DFT results

compound & space group & case & theory & result \\
\hline
cubic Ga₁₂IrSc₄ & Im-3m, cubic & 193Ir Mössbauer resonance & r²SCAN & Ir isomer shift δ (vs. Ir metal) -0.25 mm/s; electric quadrupole splitting at the iridium nucleus 0.00 mm/s \\
monoclinic CaAg₂Cs₂Br₆ & C2/m, monoclinic & - & r2SCAN+rVV10 shifted to the HSE06 gap & principal index of refraction at λ = 589 nm with vibration direction 18° from c 1.81; refractive index n_b at 589 nm 1.84; refractive index at 589 nm in a direction 12° from the a axis 1.88 \\
tetragonal Mn₂ZrGe₂ & I4/mmm, tetragonal & - & r²SCAN & Ge–Ge nearest-neighbor distance 2.43 angstrom; minimum Mn–Ge interatomic distance 2.43 angstrom; minimum Zr–Ge interatomic distance 2.93 angstrom \\
tetragonal NiFeV₂ & P4/mmm, tetragonal & - & r²SCAN & wavelength of the dip in reflectivity 390 nm; reflectivity at the dip 50 % \\
hexagonal Ta₃FeS₆ & P6₃22, hexagonal & - & r²SCAN & calculated density 7.40 g/cm³ \\
tetragonal LaBa₂NaF₈ & I-4m2, tetragonal & - & r²SCAN & average QTAIM charge of Na 0.93 e; average QTAIM charge of Ba 1.71 e; average QTAIM charge of La 2.36 e; average QTAIM charge of F -0.84 e \\
Hf2ZrAl & P4/mmm & - & r²SCAN & magnitude of the Zr quadrupole coupling constant 3.59 MHz; highest-frequency Zr NQR line 1.08 MHz; aluminum electric field gradient (V_zz) 0.16 ×10²¹ V/m²; quadrupole asymmetry parameter for aluminum 0.00; magnitude of the Al quadrupole coupling constant 0.572 MHz; highest-frequency Al NQR line 0.172 MHz \\
Mg2ZnAsN & P4/mmm & - & r²SCAN & n(N 2p) per atom summed over filled states 5.0; band center ε_2p − E_VBM of occupied N states -3.52 eV \\